Crystal; Space group; Theory; Remark; ΔE_mix vs. Pm OsFe3B4 and Pm OsNi3B4 [meV/atom]
OsFeNi2B4; Pm, no. 6; PBE; doubtful: the cell and its end members may not have kept one structure; -0.286